formula; system; functional; remark; 1σ of the initial-state O 1s ΔBE across 32 sites (mean over non-OH O within 4 Å of the defect, vs. the same atoms without the defect) [eV]
amorphous gallium zinc oxide with an atomic Ga:Zn ratio of 1:2; "interstitial H (charge -1; with two electrons trapped on metals)"; r2SCAN; "not checked against measurements; a learned potential made the glass; with the core hole its sign may differ; some sites may ionize in a larger cell; some sites aren't minima in HSE06; most sites include a lasting rearrangement of the glass; most sites are probably less stable than at charge +1"; 0.13